crystal, symmetry, functional, enthalpy of formation [eV per atom]
ScMo2In4, I4/mmm, HSE, 0.0
CoAuIn3, P3m1, GGA-PBEsol, -0.1